SCAN+rVV10 gives Lu2In4C3At6 [C2/m] a calculated band gap of 0.00 eV.
SevenNet-0 (machine-learned potential) gives MgHfNiCu [F-43m] a polycrystalline longitudinal elastic wave velocity vl of 4.322 km/s, an aggregate shear-wave velocity VS of 1.811 km/s and a Debye temperature derived from elastic moduli of 245.6 K.
r2SCAN+D3(BJ)-ATM predicts that a neutral Ba vacancy in BaCuO2 [P3121] (36-atom cell) has a DOS within ~0.4 eV of EF of 0.500 states/eV per atom.
r²SCAN gives Li on a lattice site (Li_W) in α-tungsten (1 in every 32 substituted) a substitution energy of 1.63 eV.
r²SCAN predicts that a (001) slab of thallium triiodide (TlI₃) [Pnma] (9.6 Å thick layer) has a valence band maximum below the vacuum level of 6.44 eV.
GGA-PBEsol gives Ti₃Ru₂(110) [P4/mmm] (4.3 Å thick layer) a surface formation energy of 2.41 J m⁻².
r2SCAN+SOC gives the (110) surface of MgY2S3 [I4/mmm] (10.7 Å film) a work function φ of 2.29 eV.
revTPSS gives Sb substituting for Ti in AgCrTiS4 [I212121] (1 in 4) (remark: doubtful) a calculated E_LUMO − E_HOMO of 0.000 eV.
PET-MAD-S 1.6 (machine-learned potential) gives La₃Au₂Ag₃ [P6̄2m] a mean atomic volume of 25.6 Å³ per atom.
r2SCAN+D3(BJ)+SOC gives Ti₄TaRu(010) [C2/m] (8.9 Å thick layer) a DOS within ~0.2 eV of EF of 1.190 states/eV per atom.
mBEEF predicts that Ga substituting for Si (site 2 of 3) in La2Pt3SnSi4 [C222] (1 in 12) has a DOS within ~0.4 eV of EF of 0.322 states/eV per atom.
PBEsol+SOC gives DyNiIn₂(010) [Cmcm] (10.2 Å thick layer) a DOS within ~0.2 eV of EF of 2.281 states/eV per atom, a maximum local spin moment of 4.507 μ_B and a maximum on-site orbital magnetic moment (absolute value) of 2.865 μ_B.
r2SCAN+rVV10 predicts that Co substituting for Ag in BaScAgS2Se [Cmcm] (1 in 6) has a net spin magnetisation per cell of 2 μ_B and a maximum local spin moment of 1.852 μ_B.
r²SCAN predicts that Zn substituting for Sn (Zn_Sn) in Ba₂Ga₃Sn [Pmm2] (1 in every 4 substituted) has a lattice parameter along the a axis of 4.498 angstrom, a lattice parameter b of 5.144 angstrom, a length of lattice vector c of 7.799 angstrom, an average distance from the dopant site to its 3 nearest neighbors of 2.532 angstrom and a relative change in mean atomic volume of -1.023 %.
r²SCAN predicts that D022 Pd₃In (remark: doubtful: the average over energy may be far from the value at the Fermi level itself, and can even change the other way) has a DOS within ~0.4 eV of EF of 0.487 states/eV per atom.
PET-MAD-S 1.6 (machine-learned potential) predicts that TiRuSi [Pnma] has a formation energy per atom of -0.87 eV atom⁻¹.